Calculated properties

Crystal, Case, Functional, Shortest O-Rh contact [angstrom], QTAIM (Bader) atomic charge of the O solute [e], Normal expansion relative to the clean grain boundary [angstrom]
"O in the Σ = 5 (310) symmetric tilt boundary of fcc Rh, tilt axis [001]", "interstitial segregant, 1.09 atoms/nm² of boundary", r2SCAN, 1.96, -0.87, 0.07